Crystal & Symmetry & Theory & Result \\
\hline
1T-hafnium(IV) telluride & - & r2SCAN+rVV10 & L* (CIELAB colour) 73; a* value 0.00; CIELAB yellow-blue coordinate b* 27; C* 27 \\
Mg2Ir3Sn & R-3m & r2SCAN meta-GGA & energy width ΔE of the hyperbolic window 0.00 eV; mean imaginary part of the interband dielectric function from 800 to 2500 nm 51 \\
Ca2Cu4GaGe3 & P-4m2 & r2SCAN meta-GGA & unscreened plasma energy of the conduction electrons 5.89 eV; lowest unscreened intraband plasma energy over electric-field directions 5.43 eV; energy of the lowest-lying plasmon 14.17 eV; −ε′/ε″ (633 nm) 0.73; opaque-surface solar absorptance α_sol 34 %; visible light transmittance of a 10 nm film 40 % \\
Mg2Rh5Si2As & P4/mbm & r2SCAN meta-GGA & formation enthalpy -0.71 eV/atom \\
Sr2Cu2TeSF2 & P4mm & r2SCAN meta-GGA & volume per atom 18.8 A^3/atom \\
Mg3AuZn2 & Cmmm & r2SCAN meta-GGA & real relative permittivity (n² − k²) at 633 nm -33; imaginary dielectric function ε2(633 nm) 12 \\
MgMn2Se3 & Immm & r2SCAN meta-GGA & total magnetic moment per atom 0.00 μB per atom \\
Eu2RhIrSn4 & Amm2 & r2SCAN meta-GGA & 5d orbital population per Eu atom (occupied states) 1.8; occupied Eu 5d band centre relative to EF -3.17 eV; 4f orbital population per Eu atom (occupied states) 6.8; occupied Eu 4f band centre relative to EF -0.32 eV; 4d orbital population per Rh atom (occupied states) 8.5; occupied Rh 4d band centre relative to EF -2.47 eV \\